Simulation summary

Cd2AsI in I-42d, no. 122 by HSE06 → calculated lowest direct bandgap 1.49 eV